crystal & symmetry & theory & remark & ΔH_f [eV atom⁻¹] \\
\hline
tetragonal AgNaIn₂Te₄ & I4̄ & DFT-HSE06 & doubtful: it includes the strain energy of another functional's geometry & -0.56 \\
hexagonal Zr₆AuBi₂ & P6̄2m & DFT-r2SCAN & - & -0.47 \\
tetragonal Ag₄CuAuV₂Te₈ & I4̄m2 & PET-OMat-S (machine-learned potential) & - & -0.19 \\
monoclinic PtV₂S₆ & C2/m & rVV10 & - & -0.76 \\
Y2Ni4In3 & P-3m1 & DFT-r2SCAN & - & -0.35 \\
rhombohedral Hf₂V₃Os & R3̄m & BEEF-vdW & doubtful: it includes the strain energy of another functional's geometry & -0.36 \\
orthorhombic RuRhNiAg & Cmm2 & DFT (LDA) & doubtful: it includes the strain energy of another functional's geometry & 0.40 \\
monoclinic C₇H₈P₄Te & P2₁ & r2SCAN+D3(BJ) & - & 0.13 \\